PBEsol ΔSCF on r2SCAN+rVV10 geometries gives a surface O atom (bonded to 3 Hf, and to S of the adsorbate; 1.0 Å below the adsorbate-free surface's top heavy atom) beside intact adsorbed SO2 on hydroxylated monoclinic HfO2(-111), with 2.3 terminal OH and 2.3 bridging OH per nm² (coverage 0.76 per nm²) (remark: its lab check passed, but had no case like this) a binding energy Eb of the oxygen 1s level with respect to the vacuum level of the surface without adsorbates (calibrated to one measured line) of 537.07 eV and an O 1s core-level shift with respect to the substrate line of 1.73 eV.
PBEsol ΔSCF on r2SCAN+rVV10 geometries gives an O atom (in C8H10O2Ru; bonded to C, and to W of the surface) of the adsorbed product of the step Ru(dmbd)(CO)3 → Ru(dmbd)(CO)2* + CO* (dmbd = 2,3-dimethylbutadiene) on adsorbate-free W (110) facet (coverage 0.88 per nm²) (remark: its lab check passed, but had no case like this; the product may have lower forms) an EB(O 1s) (EF = 0, calibrated to one experimental line) of 530.86 eV.
PBEsol ΔSCF on r2SCAN+rVV10 geometries gives an O atom (in C5H3F6O2; bonded to H and C; donating an H bond to O) of reacted hexafluoroacetylacetone (enol) (turned into C5H3F6O2 (with H from the slab, on Si)) on Si(110), with one H on each top Si atom (coverage 0.80 per nm²) (remark: its lab check passed, but had no case like this; other products may be lower) a binding energy Eb of the oxygen 1s level with respect to the vacuum level of the surface without adsorbates (calibrated to one measured line) of 538.36 eV.
HSE06 ΔSCF on r2SCAN+rVV10 geometries gives a surface O atom (bonded to 3 La, and to Al of the adsorbate; 0.7 Å below the adsorbate-free surface's top heavy atom) beside the adsorbed product of the step O-H* + AlMe2(OiPr) → O-AlMe(OiPr)* + CH4 on hydroxyl-terminated hexagonal La2O3(0001) with a surface OH density of 10.0 nm⁻² (coverage 0.83 per nm²) (remark: its lab check passed, but had no case like this; one of several forms of this termination; the surface is metastable, as it has a lower form; the product may have lower forms; a little less sure, as it converged slowly) a binding energy Eb of the oxygen 1s level with respect to the vacuum level of the surface without adsorbates (calibrated to one measured line) of 532.78 eV.
r2SCAN ΔSCF gives an O atom (bonded to 2 Al at 1.80 to 1.95 Å and 1 Ta at 2.12 Å; 1.9 Å into the amorphous Al2O3 from the electrode's outer plane) in a stack of TaN(001)/amorphous Al2O3/TaN(001) (remark: atoms' shifts narrowly missed their lab check; one small model of the interface; the stack has a lower, rebuilt form; the oxide's binding energies are probably too high) an O 1s core-electron binding energy (CEBE) from the Fermi level, with one-line calibration to experiment of 531.54 eV.
PBEsol ΔSCF on r2SCAN+rVV10 geometries gives a surface O atom (bonded to Ti, and to Si of the adsorbate; accepting an H bond from O; 0.1 Å above the adsorbate-free surface's top heavy atom) beside the adsorbed product of the step O-H* + SiH2(NEt2)2 → O-SiH2(NEt2)* + HNEt2 on hydroxylated (001) surface of anatase TiO2 with 4.7 terminal OH groups per nm² (coverage 0.78 per nm²) (remark: its lab check passed, but had no case like this; the real surface's full reconstruction is left out; the product may have lower forms) a binding energy Eb of the oxygen 1s level with respect to the vacuum level of the surface without adsorbates (calibrated to one measured line) of 536.33 eV and an O 1s core-level shift with respect to the substrate line of 0.64 eV.
r2SCAN ΔSCF on r2SCAN+rVV10 geometries predicts that a surface O atom (bonded to 2 Zn, and to B of the adsorbate; 1.8 Å below the adsorbate-free surface's top heavy atom) beside reacted B2H6 (rearranged) on wurtzite ZnO(10-10) fluorinated to 11.9 F/nm² (coverage 0.75 per nm²) (remark: its lab check passed, but had no case like this; the surface is metastable, as it has a lower form; other products may be lower) has a binding energy Eb of the oxygen 1s level with respect to the vacuum level of the surface without adsorbates (calibrated to one measured line) of 537.68 eV, an O 1s core-level shift with respect to the substrate line of 0.51 eV, an initial-state O 1s chemical shift referenced to the substrate signal of -0.34 eV and an O 1s final-state shift vs. the substrate line of 0.85 eV.
PBEsol ΔSCF on r2SCAN+rVV10 geometries gives an O atom (bonded to 3 Co of the surface; one of 2 alike) of the adsorbed product of the step O2 → O* + O* (O2 dissociates at its O-O bond) on adsorbate-free Co (0001) facet (coverage 1.19 per nm²) (remark: the product may have lower forms) an EB(O 1s) (EF = 0, calibrated to one experimental line) of 529.63 eV.
PBEsol ΔSCF on r2SCAN+rVV10 geometries gives an O atom (bonded to 2 H, and to Ga of the surface) of intact adsorbed H2O on pristine GaAs(110) (coverage 0.74 per nm²) (remark: its lab check passed, but had no case like this) a binding energy Eb of the oxygen 1s level with respect to the vacuum level of the surface without adsorbates (calibrated to one measured line) of 538.41 eV.
RPBE ΔSCF on r2SCAN+rVV10 geometries gives an O atom (in C5O5W; bonded to C; one of 5 alike) of the adsorbed product of the step W(CO)6 → W(CO)5* + CO* on adsorbate-free Cu (111) facet (coverage 1.14 per nm²) (remark: its lab check passed, but had no case like this; the product may have lower forms) an EB(O 1s) (EF = 0, calibrated to one experimental line) of 532.23 eV.
PBEsol ΔSCF on r2SCAN+rVV10 geometries predicts that a surface O atom (bonded to Si, and to Sb of the adsorbate; 0.3 Å below the adsorbate-free surface's top heavy atom) beside the adsorbed product of the step O-H* + Sb(OEt)3 → O-Sb(OEt)2* + EtOH on α-cristobalite SiO2(101) surface with 4.9 single silanol groups per nm² (coverage 0.61 per nm²) (remark: its lab check passed, but had no case like this; the product may have lower forms; less sure, as electrons probably drifted into a level that the hole pulls down) has a binding energy Eb of the oxygen 1s level with respect to the vacuum level of the surface without adsorbates (calibrated to one measured line) of 537.05 eV and an O 1s core-level shift with respect to the substrate line of -0.89 eV.
r2SCAN ΔSCF on r2SCAN+rVV10 geometries gives a surface O atom (bonded to 3 Zr, and to Al of the adsorbate; 0.8 Å below the adsorbate-free surface's top heavy atom) beside intact adsorbed AlCl3 on OH-terminated m-ZrO2(-111) (4.5 bridging OH nm⁻²) (coverage 0.75 per nm²) (remark: its lab check passed, but had no case like this; a bond of the surface opens) a binding energy Eb of the oxygen 1s level with respect to the vacuum level of the surface without adsorbates (calibrated to one measured line) of 534.83 eV, an O 1s core-level shift with respect to the substrate line of 0.17 eV, an initial-state O 1s chemical shift referenced to the substrate signal of -0.03 eV and an O 1s final-state shift vs. the substrate line of 0.20 eV.
PBEsol ΔSCF on r2SCAN geometries predicts that an O atom (bonded to 4 Hf at 2.08 to 2.50 Å; 2.6 Å from the defect's centre; 3.7 Å into the amorphous HfO2 from the electrode's outer plane) at interstitial O (1.4 Å outside the electrode's outer plane) in a stack of W(110)/a-HfO2/W(110) stack with 6.2 extra O atoms per nm² (remark: atoms' shifts narrowly missed their lab check; one small model of the interface; the stack has a lower, rebuilt form; the oxide's binding energies are probably too high) has an O 1s core-electron binding energy (CEBE) from the Fermi level, with one-line calibration to experiment of 531.55 eV.
PBEsol ΔSCF on r2SCAN+rVV10 geometries gives an O atom (bonded to Ru, and to Si of the surface; one of 4 alike) of intact adsorbed RuO4 on (111)-oriented CoSi2 with a bare surface ending in the atomic planes Si, Co, Si (coverage 0.91 per nm²) (remark: its lab check passed, but had no case like this; partly dissociated, with a bond stretched by over 18%; may be in another magnetic state; at best metastable, as a reacted form is lower; a bond of the surface opens) an EB(O 1s) (EF = 0, calibrated to one experimental line) of 529.34 eV.
PBEsol ΔSCF on r2SCAN+rVV10 geometries gives a surface O atom (bonded to H and Ge, and to In of the adsorbate; 1.1 Å below the adsorbate-free surface's top heavy atom) beside reacted InMe3 (split into C2H6In (on O) and CH3 (on Ge)) on (2×1)-reconstructed Ge(100) surface with one Ge–OH and one Ge–H per dimer, all Ge–OH on the same side of the row (coverage 0.78 per nm²) (remark: its lab check passed, but had no case like this; other products may be lower) a binding energy Eb of the oxygen 1s level with respect to the vacuum level of the surface without adsorbates (calibrated to one measured line) of 535.59 eV.
r2SCAN ΔSCF on r2SCAN+rVV10 geometries gives a surface O atom (bonded to 3 Y, and to Mo of the adsorbate; 0.1 Å above the adsorbate-free surface's top heavy atom) beside intact adsorbed MoO2Cl2 on Y2O3(111) (bixbyite, clean surface) (coverage 0.52 per nm²) (remark: its lab check passed, but had no case like this; partly dissociated, with a bond stretched by over 18%; at best metastable, as a reacted form is lower) a binding energy Eb of the oxygen 1s level with respect to the vacuum level of the surface without adsorbates (calibrated to one measured line) of 535.88 eV, an O 1s core-level shift with respect to the substrate line of 2.07 eV, an initial-state O 1s chemical shift referenced to the substrate signal of 2.14 eV and an O 1s final-state shift vs. the substrate line of -0.07 eV.
r2SCAN ΔSCF on r2SCAN+rVV10 geometries gives a surface O atom (bonded to H and 2 Al, and to Al of the adsorbate; donating 2 H bonds to O; 0.1 Å above the adsorbate-free surface's top heavy atom) beside intact adsorbed Al(OMe)3 on hydroxylated α-Al2O3(0001) surface with 15.3 bridging OH groups per nm² (coverage 0.73 per nm²) (remark: its lab check passed, but had no case like this) a binding energy Eb of the oxygen 1s level with respect to the vacuum level of the surface without adsorbates (calibrated to one measured line) of 536.82 eV, an O 1s core-level shift with respect to the substrate line of 2.58 eV, an initial-state O 1s chemical shift referenced to the substrate signal of 1.98 eV and an O 1s final-state shift vs. the substrate line of 0.60 eV.
HSE06 ΔSCF on r2SCAN+rVV10 geometries gives an O atom (in C6H14O2Ti; bonded to C and Ti; one of 2 alike) of the adsorbed product of the step O-H* + O-Ti(OiPr)3* → (O)2Ti(OiPr)2* + iPrOH (earlier: Ti(OiPr)4 binds at O-H and loses OiPr as iPrOH) on amorphous InGaZnO4 with 6.9 OH per nm² (coverage 0.86 per nm²) (remark: its lab check passed, but had no case like this; one small patch, and a learned potential made the glass; the surface is metastable, as it has a lower form; the product may have lower forms) a binding energy Eb of the oxygen 1s level with respect to the vacuum level of the surface without adsorbates (calibrated to one measured line) of 535.85 eV and an O 1s core-level shift with respect to the substrate line of 1.31 eV.
HSE06 ΔSCF on r2SCAN+rVV10 geometries gives a surface O atom (bonded to H and 3 In; donating an H bond to O; 0.9 Å below the adsorbate-free surface's top heavy atom) beside reacted acetylacetone (enol) (split into C5H7O2 (on In) and H (on O)) on fluorinated bixbyite In2O3(111) surface (3.4 bridging F/nm²) (coverage 0.56 per nm²) (remark: its lab check passed, but had no case like this; other products may be lower) a binding energy Eb of the oxygen 1s level with respect to the vacuum level of the surface without adsorbates (calibrated to one measured line) of 537.52 eV and an O 1s core-level shift with respect to the substrate line of 2.15 eV.
HSE06 ΔSCF on r2SCAN+rVV10 geometries predicts that an O atom (bonded to Si and Ge of the surface) of reacted RuO4 (split into O2Ru (on Ge and Si), O (on Ge and Si) and O (on Si)) on Si0.5Ge0.5(100)-(2×1) with the dangling bond of every dimer atom saturated by one Cl (coverage 0.82 per nm²) (remark: its lab check passed, but had no case like this; one random arrangement of the alloy; other products may be lower) has a binding energy Eb of the oxygen 1s level with respect to the vacuum level of the surface without adsorbates (calibrated to one measured line) of 536.55 eV.
r2SCAN ΔSCF on r2SCAN+rVV10 geometries gives an O atom (bonded to C and Hf, and to Ru of the surface) of intact adsorbed Hf(MeCp)2Me(OMe) on Ru(0001) slab with an ordered (2×2) overlayer of O adatoms in threefold hcp positions (¼ monolayer) (coverage 0.57 per nm²) (remark: its lab check passed, but had no case like this; at best metastable, as a reacted form is lower) an EB(O 1s) (EF = 0, calibrated to one experimental line) of 530.66 eV.
r2SCAN ΔSCF on r2SCAN+rVV10 geometries gives an O atom (bonded to 3 Ta of the surface; one of 2 alike) of reacted O2 (split into 2 × O (on Ta)) on adsorbate-free Ta (110) facet (coverage 0.81 per nm²) (remark: other products may be lower) an EB(O 1s) (EF = 0, calibrated to one experimental line) of 530.59 eV.
r2SCAN ΔSCF gives an O atom (bonded to 3 Hf at 2.01 to 2.12 Å; 2.4 Å from the defect's centre; 3.2 Å into the monoclinic HfO2(001) from the electrode's outer plane) at interstitial H (0.9 Å outside the electrode's outer plane) in a stack of MIM structure with a monoclinic HfO2(001) dielectric and TiN(111) electrodes (remark: atoms' shifts narrowly missed their lab check; one small model of the interface; the oxide's binding energies are probably too high) an O 1s core-electron binding energy (CEBE) from the Fermi level, with one-line calibration to experiment of 531.29 eV.
r2SCAN ΔSCF predicts that an O atom (bonded to 1 Ti at 1.98 Å and 2 Hf at 2.02 to 2.06 Å; 4.1 Å from the defect's centre; 2.0 Å into the amorphous HfO2 from the electrode's outer plane) at O on C's site (2.0 Å into the electrode from the electrode's outer plane) in a stack of Ti3AlC(001)/amorphous HfO2/Ti3AlC(001) (remark: atoms' shifts narrowly missed their lab check; one small model of the interface; the stack's own moments are left out; the oxide's binding energies are probably too high) has an O 1s core-electron binding energy (CEBE) from the Fermi level, with one-line calibration to experiment of 530.94 eV.
PBEsol ΔSCF on r2SCAN+rVV10 geometries predicts that an O atom (bonded to Si and Ti of the surface) of reacted SO2 (split into 2 × O (on Si and Ti) and S (on Si and Ti)) on pristine (001) facet of C54-type TiSi2 (coverage 0.64 per nm²) (remark: its lab check passed, but had no case like this; the thin slab distorts; the surface is metastable, as it has a lower form; other products may be lower) has an EB(O 1s) (EF = 0, calibrated to one experimental line) of 530.10 eV.
RPBE ΔSCF on r2SCAN+rVV10 geometries gives a surface O atom (bonded to 3 Mo, and to Hf of the adsorbate; 0.1 Å above the adsorbate-free surface's top heavy atom; one of 2 alike) beside intact adsorbed Hf(NEtMe)4 on p(2×1)-O/Mo(110) (0.5 ML, threefold hollow) (coverage 0.55 per nm²) (remark: its lab check passed, but had no case like this; at best metastable, as a reacted form is lower) an EB(O 1s) (EF = 0, calibrated to one experimental line) of 530.59 eV.
r2SCAN ΔSCF on r2SCAN+rVV10 geometries gives a surface O atom (bonded to 2 Ga, and to Ga of the adsorbate; level with the adsorbate-free surface's top heavy atom) beside reacted GaMe3 (split into C2H6Ga (on O) and CH3 (on Ga)) on clean β-Ga2O3(010) slab (coverage 0.73 per nm²) (remark: its lab check passed, but had no case like this; the surface is metastable, as it has a lower form; other products may be lower) a binding energy Eb of the oxygen 1s level with respect to the vacuum level of the surface without adsorbates (calibrated to one measured line) of 536.25 eV, an O 1s core-level shift with respect to the substrate line of -0.09 eV, an initial-state O 1s chemical shift referenced to the substrate signal of -0.08 eV and an O 1s final-state shift vs. the substrate line of -0.01 eV.
PBEsol ΔSCF on HSE06 geometries gives the mean line of the regular O atoms inside the amorphous HfO2 in a stack of HfO2/SiO2 bilayer on (001)-oriented Si0.5Ge0.5 epitaxially strained to the Si lattice (remark: one small model of the interface; the alloy is an ordered stand-in; includes this model's interface dipole) an O 1s BE referenced to the Si0.5Ge0.5 VBM (calibrated to a single experimental peak) of 531.54 eV.
PBEsol ΔSCF on r2SCAN+rVV10 geometries gives a surface O atom (bonded to H and 2 Sn; level with the adsorbate-free surface's top heavy atom) beside reacted acetic acid (split into C2H3O2 (on Sn) and H (on O)) on pristine (110) facet of rutile-type SnO2 (coverage 0.78 per nm²) (remark: its lab check passed, but had no case like this; other products may be lower) a binding energy Eb of the oxygen 1s level with respect to the vacuum level of the surface without adsorbates (calibrated to one measured line) of 538.53 eV and an O 1s core-level shift with respect to the substrate line of 1.70 eV.
RPBE ΔSCF on r2SCAN+rVV10 geometries gives an O atom (in OH; bonded to H, and to Ti of the surface) of the adsorbed product of the step H2O → OH* + H* (H2O dissociates at a bond to H) on pristine TiN(100) (coverage 0.86 per nm²) (remark: its lab check passed, but had no case like this; the product may have lower forms) an EB(O 1s) (EF = 0, calibrated to one experimental line) of 530.64 eV.
r2SCAN ΔSCF on r2SCAN+rVV10 geometries gives an O atom (in C4CrO4; bonded to C, and to Rh of the surface; one of 2 alike) of reacted Cr(CO)6 (split into C4CrO4 (on Rh) and 2 × CO (on Rh)) on bare Rh(111) (coverage 1.01 per nm²) (remark: its lab check passed, but had no case like this; other products may be lower) an EB(O 1s) (EF = 0, calibrated to one experimental line) of 531.00 eV.